rhombohedral BFO (R3c), Cd_{Bi} defect, on 1 of 6 sublattice sites by DFT (PBE) => substitution energy 1.1 eV
Se4 Sn1 Zr1 (P2/m), Sb_{Se} defect (next to 2 Sn and 1 Zr), on 1 of 16 sublattice sites by DFT (LDA) (remark: doubtful: it includes the strain energy of another functional's geometry) => substitution energy 1.2 eV
Al3 As1 Bi1 Sb1 (P3m1), Pb_{Al} defect (next to 1 As and 3 Sb), on 1 of 12 sublattice sites by DFT (r2SCAN) => substitution energy 1.5 eV
Al6 Co1 (I4/mmm), Cu_{Co} defect, on 1 of 5 sublattice sites by DFT (LDA) (remark: doubtful: it includes the strain energy of another functional's geometry) => substitution energy 1.0 eV
Al3 Ga1 O6 (R3), Hg_{Ga} defect, on 1 of 4 sublattice sites by MACE-MPA-0 (machine-learned potential) => substitution energy 6.0 eV
trigonal selenium, As_{Se} defect, on 1 of 27 sublattice sites by PBE+D3(BJ) => substitution energy 0.2 eV
YNi2Si2 (I4/mmm), In substituting for Si, 1 in 10 by MS2 (remark: doubtful: it includes the strain energy of another functional's geometry) => substitution energy 1.4 eV
ZnCr₂O₄ (zinc chromite) (I4₁/amd), In_{Zn} defect, on 1 of 4 sublattice sites by DFT (PBE) (remark: doubtful: it includes the strain energy of another functional's geometry) => substitution energy 1.9 eV
alpha-quartz SiO2 (P3121), Al substituting for Si, 1 in 9 by PBE+D4 (remark: doubtful: it includes the strain energy of another functional's geometry) => substitution energy 2.3 eV
MnS (manganese monosulfide) (R3̄m), Fe_{Mn} defect, on 1 of 14 sublattice sites by DFT (PBE) => substitution energy 1.0 eV
TiSb2 (I4/mcm), Sn substituting for Sb, 1 in 16 by DFT (r2SCAN) => substitution energy 0.3 eV
Si2CGe (P63mc), N substituting for C, 1 in 8 by PET-OMAD-S (machine-learned potential) (remark: doubtful: the cell isn't fully relaxed) => substitution energy -0.1 eV
C1 Hf1 N1 Ti1 (R3m), Ta_{Hf} defect, on 1 of 7 sublattice sites by DFT (PBEsol) => substitution energy 0.9 eV
CaN₂ (calcium diazenide) (I4/mmm), C_{N} defect, on 1 of 16 sublattice sites by DFT (r2SCAN) => substitution energy 0.0 eV
Hg2 S1 Se1 (P3m1), Bi_{S} defect (site 1 of 2), on 1 of 8 sublattice sites by AM05 (remark: doubtful: it includes the strain energy of another functional's geometry) => substitution energy 1.4 eV
C2 Si1 W1 (P3m1), B_{C} defect (next to 4 Si), on 1 of 16 sublattice sites by DFT (PBEsol) => substitution energy 1.2 eV
Hg2STe (R3m), As substituting for Te, 1 in 7 by DFT (PBEsol) => substitution energy 0.7 eV
SnSb2Te4, Tl substituting for Sn in a sheet, under +1% of biaxial strain in its plane, 1 in 4 by DFT (PBEsol) => substitution energy 0.5 eV
Mg1 Se2 Zn1 (P3m1), I_{Se} defect (site 2 of 6), on 1 of 18 sublattice sites by PBE+D3(BJ) (remark: doubtful: it includes the strain energy of another functional's geometry) => substitution energy 1.7 eV
Cd1 Mg1 Te2 (P4̄m2), Bi_{Mg} defect, on 1 of 8 sublattice sites by PET-OMat-S (machine-learned potential) => substitution energy 2.4 eV
C2 Si1 Ta1 (P3m1), vanadium substitutional on Ta, on 1 of 9 sublattice sites by DFT (r2SCAN) => substitution energy -0.1 eV
Si4GeC3 (P-43m), N substituting for C, 1 in 12 by DFT (PBEsol) => substitution energy -1.3 eV
AlAs (aluminum arsenide), Si_{As} defect, on 1 of 16 sublattice sites by DFT (PBE) => substitution energy 2.0 eV
MgZn3O4 (P3m1), Cl substituting for O (site 1 of 4), 1 in 16 by revPBE (remark: doubtful: it includes the strain energy of another functional's geometry) => substitution energy 2.3 eV